* amorphous Hf54Y46 oxide: r2SCAN+rVV10 (remark: a learned potential made the glass; this method failed its lab check; its conductivities tend to be low) thermal conductivity at 600 K from Allen-Feldman theory 0.998 W/(m·K)
* amorphous Si93Al7 oxynitride with 35% N: r2SCAN+rVV10 (remark: a learned potential made the glass; this method failed its lab check; its conductivities tend to be low) thermal conductivity at 600 K from Allen-Feldman theory 1.31 W/(m·K)
* C₈H₅N₂₉Si₅₈ glass (2.353 g/cm3): r2SCAN+rVV10 (remark: a learned potential made the glass; this method failed its lab check; its conductivities tend to be low) thermal conductivity at 600 K from Allen-Feldman theory 0.919 W/(m·K)
* Y₂O₃–Al₂O₃–ZrO₂–HfO₂ glass (58.8 mol% Y₂O₃, 9.2 mol% Al₂O₃, 16.8 mol% ZrO₂, 15.1 mol% HfO₂): r2SCAN+rVV10 (remark: a learned potential made the glass; this method failed its lab check; its conductivities tend to be low) thermal conductivity at 100 K from Allen-Feldman theory 0.465 W/(m·K), thermal conductivity at 150 K from Allen-Feldman theory 0.642 W/(m·K), thermal conductivity at 200 K from Allen-Feldman theory 0.762 W/(m·K), thermal conductivity at 250 K from Allen-Feldman theory 0.842 W/(m·K), thermal conductivity at 400 K from Allen-Feldman theory 0.962 W/(m·K), thermal conductivity at 500 K from Allen-Feldman theory 0.997 W/(m·K)
* Hf₀.₅₈La₀.₂₃Si₀.₁₄Al₀.₀₅O₀.₇₄N₀.₇₄ glass: r2SCAN+rVV10 (remark: a learned potential made the glass; this method failed its lab check; its conductivities tend to be low) thermal conductivity at 100 K from Allen-Feldman theory 0.363 W/(m·K), thermal conductivity at 150 K from Allen-Feldman theory 0.485 W/(m·K), thermal conductivity at 200 K from Allen-Feldman theory 0.579 W/(m·K), thermal conductivity at 250 K from Allen-Feldman theory 0.649 W/(m·K), thermal conductivity at 400 K from Allen-Feldman theory 0.764 W/(m·K), thermal conductivity at 500 K from Allen-Feldman theory 0.801 W/(m·K)
* Te₆₆Ga₂₈Se₆ glass: r2SCAN+rVV10 (remark: a learned potential made the glass; this method failed its lab check; its conductivities tend to be low) thermal conductivity at 100 K from Allen-Feldman theory 0.124 W/(m·K), thermal conductivity at 150 K from Allen-Feldman theory 0.129 W/(m·K), thermal conductivity at 200 K from Allen-Feldman theory 0.130 W/(m·K), thermal conductivity at 250 K from Allen-Feldman theory 0.131 W/(m·K), thermal conductivity at 400 K from Allen-Feldman theory 0.132 W/(m·K), thermal conductivity at 500 K from Allen-Feldman theory 0.133 W/(m·K)
* Si₀.₆₈Al₀.₃₂O₀.₇₅N₀.₇₂ glass: r2SCAN+rVV10 (remark: a learned potential made the glass; this method failed its lab check; its conductivities tend to be low) thermal conductivity at 600 K from Allen-Feldman theory 1.55 W/(m·K)
* amorphous Ti75Ta25 oxide: r2SCAN+rVV10 (remark: a learned potential made the glass; this method failed its lab check; its conductivities tend to be low) thermal conductivity at 100 K from Allen-Feldman theory 0.449 W/(m·K), thermal conductivity at 150 K from Allen-Feldman theory 0.649 W/(m·K), thermal conductivity at 200 K from Allen-Feldman theory 0.797 W/(m·K), thermal conductivity at 250 K from Allen-Feldman theory 0.906 W/(m·K), thermal conductivity at 400 K from Allen-Feldman theory 1.09 W/(m·K), thermal conductivity at 500 K from Allen-Feldman theory 1.15 W/(m·K)
* ZrO₂-Ta₂O₅ glass (molar ratio 87.6:12.4): r2SCAN+rVV10 (remark: a learned potential made the glass; this method failed its lab check; its conductivities tend to be low) thermal conductivity at 100 K from Allen-Feldman theory 0.466 W/(m·K), thermal conductivity at 150 K from Allen-Feldman theory 0.658 W/(m·K), thermal conductivity at 200 K from Allen-Feldman theory 0.797 W/(m·K), thermal conductivity at 250 K from Allen-Feldman theory 0.895 W/(m·K), thermal conductivity at 400 K from Allen-Feldman theory 1.05 W/(m·K), thermal conductivity at 500 K from Allen-Feldman theory 1.10 W/(m·K)
* Ga₂O₃–SiO₂–WO₃ glass (34.2 mol% Ga₂O₃, 38.9 mol% SiO₂, 26.8 mol% WO₃): r2SCAN+rVV10 (remark: a learned potential made the glass; this method failed its lab check; its conductivities tend to be low) thermal conductivity at 100 K from Allen-Feldman theory 0.308 W/(m·K), thermal conductivity at 150 K from Allen-Feldman theory 0.396 W/(m·K), thermal conductivity at 200 K from Allen-Feldman theory 0.451 W/(m·K), thermal conductivity at 250 K from Allen-Feldman theory 0.490 W/(m·K), thermal conductivity at 400 K from Allen-Feldman theory 0.558 W/(m·K), thermal conductivity at 500 K from Allen-Feldman theory 0.582 W/(m·K)
* Ge₅₀Se₃₆Si₁₄ glass: r2SCAN+rVV10 (remark: a learned potential made the glass; this method failed its lab check; its conductivities tend to be low) thermal conductivity at 600 K from Allen-Feldman theory 0.242 W/(m·K)
* Se₈₇Si₁₃ glass: r2SCAN+rVV10 (remark: a learned potential made the glass; this method failed its lab check; its conductivities tend to be low) thermal conductivity at 600 K from Allen-Feldman theory 0.127 W/(m·K)
* SiO₂-ZrO₂ glass (molar ratio 61:39): r2SCAN+rVV10 (remark: a learned potential made the glass; this method failed its lab check; its conductivities tend to be low) thermal conductivity at 100 K from Allen-Feldman theory 0.402 W/(m·K), thermal conductivity at 150 K from Allen-Feldman theory 0.539 W/(m·K), thermal conductivity at 200 K from Allen-Feldman theory 0.631 W/(m·K), thermal conductivity at 250 K from Allen-Feldman theory 0.698 W/(m·K), thermal conductivity at 400 K from Allen-Feldman theory 0.817 W/(m·K), thermal conductivity at 500 K from Allen-Feldman theory 0.860 W/(m·K)
* amorphous Ga39Ta33Hf28 oxide: r2SCAN+rVV10 (remark: a learned potential made the glass; this method failed its lab check; its conductivities tend to be low) thermal conductivity at 600 K from Allen-Feldman theory 0.867 W/(m·K)
* Se₆₂Te₂₂Ge₁₆ glass: r2SCAN+rVV10 (remark: a learned potential made the glass; this method failed its lab check; its conductivities tend to be low) thermal conductivity at 600 K from Allen-Feldman theory 0.132 W/(m·K)
* Ge₃₁Te₃₁As₂₅Sb₁₃ glass: r2SCAN+rVV10 (remark: a learned potential made the glass; this method failed its lab check; its conductivities tend to be low) thermal conductivity at 600 K from Allen-Feldman theory 0.164 W/(m·K)
* C₆₃H₂₂N₆Si₉ glass (2.760 g/cm3): r2SCAN+rVV10 (remark: a learned potential made the glass; the glass is under strong stress; this method failed its lab check; its conductivities tend to be low) thermal conductivity at 100 K from Allen-Feldman theory 0.409 W/(m·K), thermal conductivity at 150 K from Allen-Feldman theory 0.720 W/(m·K), thermal conductivity at 200 K from Allen-Feldman theory 1.00 W/(m·K), thermal conductivity at 250 K from Allen-Feldman theory 1.24 W/(m·K), thermal conductivity at 400 K from Allen-Feldman theory 1.73 W/(m·K), thermal conductivity at 500 K from Allen-Feldman theory 1.92 W/(m·K)
* Ga₂O₃-In₂O₃-SnO₂ glass (27.5 mol% Ga₂O₃ and 25.2 mol% In₂O₃, balance SnO₂): r2SCAN+rVV10 (remark: a learned potential made the glass; this method failed its lab check; its conductivities tend to be low) thermal conductivity at 100 K from Allen-Feldman theory 0.446 W/(m·K), thermal conductivity at 150 K from Allen-Feldman theory 0.589 W/(m·K), thermal conductivity at 200 K from Allen-Feldman theory 0.687 W/(m·K), thermal conductivity at 250 K from Allen-Feldman theory 0.755 W/(m·K), thermal conductivity at 400 K from Allen-Feldman theory 0.862 W/(m·K), thermal conductivity at 500 K from Allen-Feldman theory 0.895 W/(m·K)
* amorphous Al41Si32Ba27 oxynitride with 19% N: r2SCAN+rVV10 (remark: a learned potential made the glass; this method failed its lab check; its conductivities tend to be low) thermal conductivity at 100 K from Allen-Feldman theory 0.338 W/(m·K), thermal conductivity at 150 K from Allen-Feldman theory 0.476 W/(m·K), thermal conductivity at 200 K from Allen-Feldman theory 0.574 W/(m·K), thermal conductivity at 250 K from Allen-Feldman theory 0.645 W/(m·K), thermal conductivity at 400 K from Allen-Feldman theory 0.765 W/(m·K), thermal conductivity at 500 K from Allen-Feldman theory 0.806 W/(m·K)
* In₂O₃–SiO₂ glass (57.5 mol% In₂O₃, 42.5 mol% SiO₂): r2SCAN+rVV10 (remark: a learned potential made the glass; this method failed its lab check; its conductivities tend to be low) thermal conductivity at 600 K from Allen-Feldman theory 0.757 W/(m·K)
* SiO₂–Na₂O–P₂O₅ glass (78 mol% SiO₂, 16.5 mol% Na₂O, 5.5 mol% P₂O₅): r2SCAN+rVV10 (remark: a learned potential made the glass; this method failed its lab check; its conductivities tend to be low) thermal conductivity at 100 K from Allen-Feldman theory 0.415 W/(m·K), thermal conductivity at 150 K from Allen-Feldman theory 0.555 W/(m·K), thermal conductivity at 200 K from Allen-Feldman theory 0.648 W/(m·K), thermal conductivity at 250 K from Allen-Feldman theory 0.715 W/(m·K), thermal conductivity at 400 K from Allen-Feldman theory 0.836 W/(m·K), thermal conductivity at 500 K from Allen-Feldman theory 0.880 W/(m·K)
* As₁₀Se₉₀ glass: r2SCAN+rVV10 (remark: a learned potential made the glass; this method failed its lab check; its conductivities tend to be low) thermal conductivity at 100 K from Allen-Feldman theory 0.126 W/(m·K), thermal conductivity at 150 K from Allen-Feldman theory 0.132 W/(m·K), thermal conductivity at 200 K from Allen-Feldman theory 0.134 W/(m·K), thermal conductivity at 250 K from Allen-Feldman theory 0.136 W/(m·K), thermal conductivity at 400 K from Allen-Feldman theory 0.137 W/(m·K), thermal conductivity at 500 K from Allen-Feldman theory 0.137 W/(m·K)
* C₄₈B₂₆N₂₆ glass (2.574 g/cm3): r2SCAN+rVV10 (remark: a learned potential made the glass; this method failed its lab check; its conductivities tend to be low) thermal conductivity at 100 K from Allen-Feldman theory 0.452 W/(m·K), thermal conductivity at 150 K from Allen-Feldman theory 0.821 W/(m·K), thermal conductivity at 200 K from Allen-Feldman theory 1.19 W/(m·K), thermal conductivity at 250 K from Allen-Feldman theory 1.52 W/(m·K), thermal conductivity at 400 K from Allen-Feldman theory 2.22 W/(m·K), thermal conductivity at 500 K from Allen-Feldman theory 2.50 W/(m·K)
* HfO₂–La₂O₃–SiO₂–Al₂O₃ glass (41.6 mol% HfO₂, 19.5 mol% La₂O₃, 28.6 mol% SiO₂, 10.4 mol% Al₂O₃): r2SCAN+rVV10 (remark: a learned potential made the glass; this method failed its lab check; its conductivities tend to be low) thermal conductivity at 600 K from Allen-Feldman theory 0.793 W/(m·K)
* B₆₈C₃₂ glass (1.972 g/cm3): r2SCAN+rVV10 (remark: a learned potential made the glass; this method failed its lab check; its conductivities tend to be low) thermal conductivity at 100 K from Allen-Feldman theory 0.413 W/(m·K), thermal conductivity at 150 K from Allen-Feldman theory 0.725 W/(m·K), thermal conductivity at 200 K from Allen-Feldman theory 1.01 W/(m·K), thermal conductivity at 250 K from Allen-Feldman theory 1.24 W/(m·K), thermal conductivity at 400 K from Allen-Feldman theory 1.67 W/(m·K), thermal conductivity at 500 K from Allen-Feldman theory 1.83 W/(m·K)
* Se₅₄As₂₇Si₁₀Ge₉ glass: r2SCAN+rVV10 (remark: a learned potential made the glass; this method failed its lab check; its conductivities tend to be low) thermal conductivity at 600 K from Allen-Feldman theory 0.143 W/(m·K)
* Se₃₇S₂₉Ge₁₈In₁₆ glass: r2SCAN+rVV10 (remark: a learned potential made the glass; this method failed its lab check; its conductivities tend to be low) thermal conductivity at 100 K from Allen-Feldman theory 0.149 W/(m·K), thermal conductivity at 150 K from Allen-Feldman theory 0.161 W/(m·K), thermal conductivity at 200 K from Allen-Feldman theory 0.167 W/(m·K), thermal conductivity at 250 K from Allen-Feldman theory 0.170 W/(m·K), thermal conductivity at 400 K from Allen-Feldman theory 0.173 W/(m·K), thermal conductivity at 500 K from Allen-Feldman theory 0.174 W/(m·K)
* SnO₂–SiO₂–Ga₂O₃ glass (51.7 mol% SnO₂, 33.3 mol% SiO₂, 14.9 mol% Ga₂O₃): r2SCAN+rVV10 (remark: a learned potential made the glass; this method failed its lab check; its conductivities tend to be low) thermal conductivity at 100 K from Allen-Feldman theory 0.376 W/(m·K), thermal conductivity at 150 K from Allen-Feldman theory 0.488 W/(m·K), thermal conductivity at 200 K from Allen-Feldman theory 0.562 W/(m·K), thermal conductivity at 250 K from Allen-Feldman theory 0.613 W/(m·K), thermal conductivity at 400 K from Allen-Feldman theory 0.695 W/(m·K), thermal conductivity at 500 K from Allen-Feldman theory 0.722 W/(m·K)
* La₂O₃–HfO₂–ZrO₂ glass (52.7 mol% La₂O₃, 39.7 mol% HfO₂, 7.6 mol% ZrO₂): r2SCAN+rVV10 (remark: a learned potential made the glass; this method failed its lab check; its conductivities tend to be low) thermal conductivity at 100 K from Allen-Feldman theory 0.415 W/(m·K), thermal conductivity at 150 K from Allen-Feldman theory 0.548 W/(m·K), thermal conductivity at 200 K from Allen-Feldman theory 0.638 W/(m·K), thermal conductivity at 250 K from Allen-Feldman theory 0.697 W/(m·K), thermal conductivity at 400 K from Allen-Feldman theory 0.784 W/(m·K), thermal conductivity at 500 K from Allen-Feldman theory 0.808 W/(m·K)
* HfO₂-WO₃ glass (molar ratio 83:17): r2SCAN+rVV10 (remark: a learned potential made the glass; this method failed its lab check; its conductivities tend to be low) thermal conductivity at 100 K from Allen-Feldman theory 0.355 W/(m·K), thermal conductivity at 150 K from Allen-Feldman theory 0.479 W/(m·K), thermal conductivity at 200 K from Allen-Feldman theory 0.576 W/(m·K), thermal conductivity at 250 K from Allen-Feldman theory 0.649 W/(m·K), thermal conductivity at 400 K from Allen-Feldman theory 0.774 W/(m·K), thermal conductivity at 500 K from Allen-Feldman theory 0.814 W/(m·K)
* S₄₀Si₁₀Te₅₀ glass: r2SCAN+rVV10 (remark: a learned potential made the glass; this method failed its lab check; its conductivities tend to be low) thermal conductivity at 100 K from Allen-Feldman theory 0.129 W/(m·K), thermal conductivity at 150 K from Allen-Feldman theory 0.136 W/(m·K), thermal conductivity at 200 K from Allen-Feldman theory 0.140 W/(m·K), thermal conductivity at 250 K from Allen-Feldman theory 0.141 W/(m·K), thermal conductivity at 400 K from Allen-Feldman theory 0.144 W/(m·K), thermal conductivity at 500 K from Allen-Feldman theory 0.145 W/(m·K)
* Te₇₀Ge₁₅In₁₅ glass: r2SCAN+rVV10 (remark: a learned potential made the glass; this method failed its lab check; its conductivities tend to be low) thermal conductivity at 100 K from Allen-Feldman theory 0.124 W/(m·K), thermal conductivity at 150 K from Allen-Feldman theory 0.129 W/(m·K), thermal conductivity at 200 K from Allen-Feldman theory 0.130 W/(m·K), thermal conductivity at 250 K from Allen-Feldman theory 0.131 W/(m·K), thermal conductivity at 400 K from Allen-Feldman theory 0.132 W/(m·K), thermal conductivity at 500 K from Allen-Feldman theory 0.132 W/(m·K)